- LiNbO3-type TiFeO₃: hybrid DFT (HSE06) calculated VBM–CBM gap 1.75 eV